Computed values

Compound, Space group, System, Theory, Remark, Result
MoS1.879Te0.121, R3m, random alloy, r2SCAN+rVV10, -, ΔE_mix 7.5 meV atom⁻¹; interaction parameter Ω 0.198 eV per shared site; density 5.10 g/cm3; volume in excess of the Vegard's law prediction 1.0 %
bixbyite indium(III) oxide, -, "aluminum interstitial migration, q=+3", RPA+ on r2SCAN's orbitals, this method missed its lab check, energy barrier for migration in three dimensions 1.60 eV
boron nitride, F4̄3m, oxygen-carbon pair (O_N–C_N), HSE06 hybrid DFT, shallow levels aren't counted, maximum stable charge 1 e; most negative thermodynamically stable charge state 0 e
AlN₁₋ₓSbₓ (x = 0.033), P6₃mc, random-alloy phase, r2SCAN meta-GGA, -, heat of formation -1.48 eV/atom